With DD-RSH-CAM, we obtain for molybdenum in an interstitial position in 4H-carborundum in P63mc (remark: a lower state may be missing; this method missed its lab check on levels) a luminescence band width at room temperature for capture of a hole by the defect with charge 0 of 0.45 eV.